PBE gives a 2D slab of Hf3TiSSe7 (remark: doubtful: it includes the strain energy of another functional's geometry) a formation energy of -1.34 eV/atom.
PBE gives trigonal YLuO3 (space group #156) (-2% (0001) biaxial strain) a conduction-band effective mass of 0.50 m_e.